First-principles data

With r2SCAN+rVV10, we obtain for iron sulfide (Fe₄S₅) (P4/n, tetragonal) a largest spin moment within a sphere of 3.07 μB and a best other order less best altermagnet of -55 meV per magnetic atom. With r2SCAN+rVV10, we obtain for Ba₂ClHI₂ (P-4m2, tetragonal) a field gradient's asymmetry (I) of 0.25, a quadrupole coupling size (I) of 82.3 MHz, a highest NQR line (I) of 24.4 MHz, a field gradient Vzz (Cl) of 0.74 ×10²¹ V/m², a field gradient's asymmetry (Cl) of 0.00 and a quadrupole coupling size (Cl) of 1.47 MHz. With r²SCAN, we obtain for intermetallic Nb₃Ni₂Pt₃ (Immm, orthorhombic) a plasma frequency of 4.36 eV, a rms Fermi velocity of 3.56 ×10⁵ m/s, a resistivity times mean free path of 10.4 ×10⁻¹⁶ Ω m², a lowest plasma frequency of 3.33 eV, a highest plasma frequency of 5.52 eV and a resistivity times mean free path along best axis of 7.12 ×10⁻¹⁶ Ω m². With r2SCAN+rVV10, we obtain for magnesium antimonide (MgSb₃) (Pmm2, orthorhombic) a volume of 28.1 Å³ per atom. Calculations on zirconium copper arsenide (Zr₄Cu₃As₈) (P-4m2, tetragonal) with r²SCAN yield a wavelength (dip in reflectance) of 440 nm and a reflectance (dip in reflectance) of 48 %. Calculations on manganese hafnium chloride (MnHfCl₆) (R-3, rhombohedral) with HSE06 yield a calculated least direct gap of 4.51 eV and a calculated band gap with spin-orbit coupling of 4.48 eV. With r²SCAN, we obtain for lanthanum palladium boride (La₃Pd₁₃B₂) (P6/mmm, hexagonal) a formation energy of -0.66 eV per atom. With r2SCAN+rVV10, we obtain for palladium(II) sulfite (P2₁/m, monoclinic) an electrons per atom (filled shells, Pd 4d) of 8.8, a band centre from the valence band top (filled shells, Pd 4d) of -1.91 eV, an electrons per atom (filled shells, S 3p) of 1.9, a band centre from the valence band top (filled shells, S 3p) of -7.48 eV, an electrons per atom (filled shells, O 2p) of 4.8 and a band centre from the valence band top (filled shells, O 2p) of -4.41 eV. Calculations on intermetallic Ta₃Ru₂ (P4/mmm, tetragonal) with r²SCAN yield a shear modulus of 54.7 GPa, a Young's modulus of 153 GPa, a Poisson ratio of 0.40, a density of 15.3 g/cm³, a hydrostatic bulk modulus of 251 GPa and a universal anisotropy index of 4.6. With r2SCAN+rVV10, we obtain for vanadium sulfide (VS₃) (P2₁/m, monoclinic) a largest spin moment within a sphere of 1.07 μB. With r²SCAN, we obtain for intermetallic Sc₄HfGa₅ (P4/mmm, tetragonal) a mean field temperature of 211 K, a Curie Weiss temperature of 177 K and a magnon bandwidth of 815 meV. With r2SCAN shifted to the HSE06 gap, we obtain for Tl2Te3O7 (P-1) an onset of direct absorption at 1 per μm of 3.81 eV, a calculated onset above band gap of 0.15 eV, an onset of direct absorption at 10 per μm of 4.13 eV, a direct absorption at 589 nm of 0.00 per μm and an efficiency of an ideal solar cell 0.5 μm thick by direct absorption of 0.3 %. Calculations on intermetallic Ba₂CoIrGa₆ (R-3m, rhombohedral) with r²SCAN yield a states at the Fermi level per eV per atom of its element (Ba 5d) of 0.21, a states at the Fermi level per eV per atom of its element (Co 3d) of 0.74, a states at the Fermi level per eV per atom of its element (Ir 5d) of 0.27, a states at the Fermi level per eV per atom of its element (Ga 4s) of 0.010 and a states at the Fermi level per eV per atom of its element (Ga 4p) of 0.17. With r²SCAN, we obtain for intermetallic NiIr₄ZnGa₂ (P4/mmm, tetragonal) an elastic constant (C11) of 414 GPa, an elastic constant (C12) of 147 GPa, an elastic constant (C13) of 199 GPa, an elastic constant (C33) of 361 GPa, an elastic constant (C44) of 134 GPa and an elastic constant (C66) of 77.6 GPa. Calculations on strontium cerium iron oxide (Sr₃CeFe₂O₉) (P-3m1, trigonal) with r2SCAN+U yield a mean Bader charge (Sr) of 1.64 e, a mean Bader charge (Ce) of 2.31 e, a mean Bader charge (Fe) of 1.96 e and a mean Bader charge (O) of -1.24 e. Calculations on intermetallic Ti₅NiIr₄ (P4/mmm, tetragonal) with r²SCAN yield a shear modulus of 78.9 GPa, a Young's modulus of 212 GPa, a Poisson ratio of 0.35, a density of 12.2 g/cm³, a hydrostatic bulk modulus of 229 GPa and a universal anisotropy index of 0.17. With r2SCAN+rVV10, we obtain for Cl₇In₃Te (Cm, monoclinic) an energy above hull of 37 meV/atom, a cohesive energy of 3.05 eV/atom, a density of 3.86 g/cm³ and a formation energy with spin-orbit coupling of -1.264 eV/atom. With r²SCAN, we obtain for potassium sodium osmium oxide (K₃NaOsO₆) (R-3c, rhombohedral) a mean Bader basin volume (K) of 19.3 Å³, a mean Bader basin volume (Na) of 8.7 Å³, a mean Bader basin volume (Os) of 8.7 Å³ and a mean Bader basin volume (O) of 16.3 Å³. With r²SCAN, we obtain for LaNi2Cu2 (I4/mmm) an electrons per atom (filled shells, Cu 3d) of 9.7 and a band centre from the Fermi level (filled shells, Cu 3d) of -2.90 eV. Calculations on LiCrF4 (P21/c) with HSE06 yield a calculated band gap of 5.16 eV. With r²SCAN, we obtain for rhodium telluride (Rh₃Te₂) (Cmcm, orthorhombic) a reflectance (450 nm) of 55 %, a reflectance (550 nm) of 51 %, a reflectance (633 nm) of 54 % and a reflectance (650 nm) of 55 %. With r2SCAN+U+rVV10, we obtain for Cs2TlMoBr6 (Fm-3m) a formation energy of -1.40 eV per atom. With r²SCAN, we obtain for intermetallic Ba₂Mg₄AgSn₃ (P-4m2, tetragonal) a mean Bader charge (Ba) of 1.24 e, a mean Bader charge (Mg) of 1.43 e, a mean Bader charge (Ag) of -1.12 e and a mean Bader charge (Sn) of -2.36 e. Calculations on Mn2CoInC (P4/mmm) with r²SCAN yield a calculated band gap of 0.00 eV. With HSE06, we obtain for potassium calcium rhenium nitride (KCa₂ReN₄) (Pmn2₁, orthorhombic) a calculated band gap of 3.97 eV. With r2SCAN+U, we obtain for vanadium tungsten oxide (V₅W₃O₂₀) (P1, triclinic) a net spin moment (with spin-orbit coupling) of 3.00 μB per formula unit. Calculations on intermetallic HfZr₃Ru₄ (Pmmm, orthorhombic) with r²SCAN yield an interband ε2 (0.5 eV) of 23, an interband ε2 (0.75 eV) of 39, an interband ε2 (1 eV) of 27, an interband ε2 (1.25 eV) of 25, an interband ε2 (1.5 eV) of 24 and an interband ε2 (2 eV) of 23. With r²SCAN, we obtain for intermetallic Ti₂V₂Pd (I4/mmm, tetragonal) a bulk modulus of 167 GPa. With r²SCAN, we obtain for CoCu (P3m1) a plasma frequency of 6.75 eV, a rms Fermi velocity of 6.23 ×10⁵ m/s, a resistivity times mean free path of 8.27 ×10⁻¹⁶ Ω m², a lowest plasma frequency of 5.79 eV, a highest plasma frequency of 7.18 eV and a resistivity times mean free path along best axis of 6.87 ×10⁻¹⁶ Ω m². Calculations on intermetallic BaNi₃Ag₂ (P6/mmm, hexagonal) with r²SCAN yield a formation energy of 0.16 eV per atom. Calculations on intermetallic In₂Ga₉Sn (P4/mmm, tetragonal) with r²SCAN yield a mean Bader basin volume (In) of 21.6 Å³, a mean Bader basin volume (Ga) of 19.6 Å³ and a mean Bader basin volume (Sn) of 23.8 Å³. Calculations on intermetallic BaAgAuIn (R3m, rhombohedral) with r²SCAN yield a plasma frequency of 4.93 eV, a rms Fermi velocity of 7.11 ×10⁵ m/s, a resistivity times mean free path of 16.2 ×10⁻¹⁶ Ω m², a lowest plasma frequency of 2.09 eV, a highest plasma frequency of 5.86 eV and a resistivity times mean free path along best axis of 11.9 ×10⁻¹⁶ Ω m².